When (cyclopentadienyl)indium adsorbed on amorphous SiO2 with 4.1 OH per nm² (1.45 nm² cell) is calculated with rev-vdW-DF2//r2SCAN+rVV10 (remark: not checked against measurements; one patch of a glass that a learned potential made; the reference surface relaxed to a lower form; the slab has a lower form), the molecular adsorption energy (negative if bound) is -0.80 eV.
When (cyclopentadienyl)tris(dimethylamido)hafnium adsorbed on a full inhibitor layer of butylamine (bound by BuNH2 → C4H10N* + ½ H2; 2.5 per nm²) on bare Ru(0001) (1.57 nm² cell) is calculated with r2SCAN+rVV10 (remark: not checked against measurements), the molecular adsorption energy (negative if bound) is -0.88 eV.
When aniline adsorbed on β-Si3N4(0001) with 6.0 Si-H and 6.0 NH per nm² (1.50 nm² cell) is calculated with r2SCAN+rVV10 (remark: not checked against measurements), the molecular adsorption energy (negative if bound) is -0.63 eV.
We ran r2SCAN+rVV10 on tetrakis(dimethylamido)molybdenum adsorbed on a full inhibitor layer of acetic acid (bound by AcOH → C2H3O2* + ½ H2; 7.4 per nm²) on W(110) (clean surface) (1.48 nm² of surface per supercell) (remark: not checked against measurements) and found that its molecular adsorption energy (negative if bound) is -0.55 eV.